Computed values

Calculations on Ir_Al in magnesium aluminum oxide spinel with hybrid DFT (HSE06) (remark: this charge state isn't settled) yield a distance from the Ir atom to its nearest neighbour, O (charge +2) of 1.93 Å, a displacement of the Ir atom from the lattice site (charge +2) of 0.00 Å, a distance from the Ir atom to its nearest neighbour, O (charge +1) of 1.98 Å, a displacement of the Ir atom from the lattice site (charge +1) of 0.00 Å, a distance from the Ir atom to its nearest neighbour, O (charge 0) of 2.04 Å and a displacement of the Ir atom from the lattice site (charge 0) of 0.01 Å.
With DFT (r2SCAN), we obtain for an In dangling bond (backed by two P and one O) with added H near the interface of HfO2 on In-terminated InP(001) (1.0 Å into the InP from interface 2, the lower cation-terminated (001) face of InP against HfO2) (remark: one site in one model; this method missed its lab check) a In-H bond length (charge state 0) of 1.759 Å, a harmonic In-H stretch wavenumber (charge state 0) of 1638 cm-1, an anharmonic In-H stretch wavenumber (charge state 0) of 1572 cm-1, a harmonic In-D stretch wavenumber (charge state 0) of 1164 cm-1 and an anharmonic In-D stretch wavenumber (charge state 0) of 1130 cm-1.
Calculations on the reaction Si-H + H2S → Si-SH + H2 of one molecule with one Si-H bond in hydrogenated amorphous silicon carbide (a-SiC:H, 42 at.% H, Si40C44H60 cell) (single site chosen for low TS energy, bond length: 1.49 Å, attacked Si coordination: 1 H + 3 C, leaving H coordination: 1 Si) with r2SCAN on r2SCAN+rVV10 geometries (remark: the same calculation in r2SCAN+rVV10 missed its lab check on reaction energies; the glass is a bond-switching model) yield a reaction energy (from the free gas and the empty glass, with the by-product removed to the gas, negative if favourable) of -0.14 eV.
Calculations on Cl loss from SiCl4* to give SiCl3* and Cl* on the Si-terminated (112) facet of tetragonal-phase WSi2 already carrying 7.2 N adatoms per nm² (surface cell area 1.24 nm²) with optB88-vdW//rev-vdW-DF2 (remark: the same calculation in rev-vdW-DF2 missed its lab check on clean surfaces' barriers; the barrier may be too high, as the path starts above the reactants' lowest state; the saddle has no imaginary mode on a rigid slab; the surface itself rearranges; the layer rearranges into a higher form than its reference, and a lower one may exist) yield an energy of the transition state relative to the gas-phase reactant of 0.62 eV.
With DFT (r2SCAN), we obtain for Zn_i in zinc-blende aluminium arsenide (most stable configuration on the diffusion path) (remark: a rival form or path lies close; not checked against measurements) a relaxation volume (charge 0) of 12.6 Å³.
With optB88-vdW//rev-vdW-DF2, we obtain for Ti(cyclo[CCHCHCHCH])(CH3)2Cp adsorbed on Si/Ti-terminated Ti5Si3(0001) (remark: the same calculation in rev-vdW-DF2 missed its lab check; the program warned about an electronic state; an adsorbate's ring lies on the surface, and has nearly left its metal) a formation energy (against Ti(s), CH4(g) and H2(g)) of 9.34 eV.
Calculations on AlI adsorbed on the mixed aluminum/rhodium-terminated (110) face of RhAl already covered with 8.9 oxygen atoms per square nanometer (surface cell area 1.01 nm²) with rev-vdW-DF2 (remark: the surface itself rearranges; may include a further rebuilding of the surface) yield a net Bader charge on the adsorbate of 1.71 e, a work function change on adsorption of 0.09 eV and a highest harmonic wavenumber of the adsorbate of 507 cm-1.
With DFT (r2SCAN), we obtain for an O atom (bonded to 1 In, 1 Ga and 1 Zn; 2.70 Å from the defect) at an O vacancy (charge +2; the missing O was bonded to 1 In, 2 Ga and 1 Zn; nearest metals In at 2.2 Å, Ga at 2.3 Å, Ga at 2.3 Å, Zn at 2.4 Å and Ga at 3.2 Å) in amorphous 1:2:1 indium-gallium-zinc oxide (remark: such values missed their lab check; a learned potential made the glass; includes a lasting rearrangement of the glass) a quadrupole coupling C_Q of ¹⁷O of 5.85 MHz and a field-gradient asymmetry η of 0.43.
With ωB97M-V//ωB97X-D3(BJ), we obtain for the gas-phase protolysis WH3Cl3 + H2 → WH4Cl2 + HCl (remark: this method missed its lab check on transition metals' reaction enthalpies) a reaction enthalpy at 298 K of 90.9 kJ/mol, a Gibbs energy of reaction at 100 °C and 1 bar of 77.4 kJ/mol, a Gibbs energy of reaction at 200 °C and 1 bar of 74.0 kJ/mol, a Gibbs energy of reaction at 300 °C and 1 bar of 70.7 kJ/mol and a Gibbs energy of reaction at 400 °C and 1 bar of 67.5 kJ/mol.
With r2SCAN molecular dynamics, we obtain for the In recoil in ordered In0.5Ga0.5As (CuAu-ordered zinc blende, PKA bonded to 4 As, 144-atom supercell, 0 K, recoil along [1 0.68 -0.52], 62° from the nearest bond direction, impact parameter 1.3 Å to the As atom 4.7 Å ahead) (remark: not checked against measurements; from the kinematics of one head-on collision with a free atom) a minimum Xe ion energy to give the threshold recoil (for any lasting damage) of 10.4 eV and a minimum electron energy to give the threshold recoil (for any lasting damage) of 393 keV.
Calculations on the aqueous cleavage of the Mo-O bond of MoO2(OH)-OMoO2OH (a cluster model of MoO3) by OH⁻ (4 further explicit waters, etchant at 1 mol/L, hydrolysis) with ωB97M-V/SMD//B3LYP-D4 (remark: this method missed its lab check; includes the metal's uptake of water; the metal may hold too few waters; forms with a further bridge, which can be much lower, were left out) yield an electronic energy of the reactant complex relative to the separated reactants of -187.2 kJ/mol, an electronic energy of the transition state relative to the separated reactants (Mo-O breaks) of -142.2 kJ/mol and an electronic energy of the product complex relative to the separated reactants of -156.6 kJ/mol.
Calculations on an O atom (bonded to 4 Zn; 2.91 Å from the defect) at an O vacancy holding one H (charge -1; as H on metal; the missing O was bonded to 1 In and 3 Zn; nearest metals Zn at 1.6 Å, Zn at 1.9 Å, In at 2.1 Å, Zn at 2.5 Å and Zn at 3.1 Å) in amorphous In-Zn oxide (In:Zn = 1:5) with HSE06 on r2SCAN geometries (remark: such values missed their lab check; a learned potential made the glass; it may ionize in a larger cell; metals trap two of the electrons, and in HSE06 such forms are almost never as stable as charge +1; the sign means little, as η is near 1) yield a quadrupole coupling C_Q of ¹⁷O of -2.26 MHz.
With rev-vdW-DF2, we obtain for an ordered monolayer of the carboxylic acid C9H18O2 (R-COOH → RCOO* + ½ H2, R = octyl) on bare CoSi2(111), ending in a Si-Co-Si trilayer (grafting density 3.28 molecules/nm², 2 per simulation cell) (remark: not checked against measurements) a reaction energy per molecule (from the uncoated surface and the gas, negative if favourable) of -1.55 eV, a reaction energy per area (from the uncoated surface and the gas, negative if favourable) of -5.1 eV/nm² and a work function of the uncoated surface of 5.32 eV.
With optB88-vdW on rev-vdW-DF2 geometries, we obtain for an ordered monolayer of the amine C12H27N (R-NH2 → RNH2*, R = dodecyl) on bare RuO2(110) surface (grafting density 5.1 molecules/nm², 2 per simulation cell) (remark: not checked against measurements; r2SCAN+rVV10's magnetism here may be an artefact; not every molecule is bonded to the surface; without spin, though the layer may be magnetic) a reaction energy per molecule (from the uncoated surface and the gas, negative if favourable) of -2.75 eV.
Calculations on a lone B ad-atom directly on MgO(100), with no layer in between with rev-vdW-DF2 (remark: the same calculation in r2SCAN+rVV10 missed its lab check on barriers) yield a hopping diffusion barrier in the easiest direction of 1.228 eV.
Calculations on the Al_Si-Mg_Si associate in beta-trisilicon tetranitride (energetically preferred configuration in each charge state) with DD-r2SCAN (remark: the pair may not be bound; the supercell may bias an open shell's anisotropy; not checked against measurements) yield a slope of the formation energy with tensile biaxial strain in the (001) plane (charge -2, Fermi level at the valence band top) of -355 meV/%, a slope of the formation energy with tensile strain under uniaxial stress along [100] (charge -2, Fermi level at the valence band top, minimum over orientations) of -159 meV/% and a slope of the formation energy with tensile strain under uniaxial stress along [100] (charge -2, Fermi level at the valence band top, maximum over orientations) of -49 meV/%.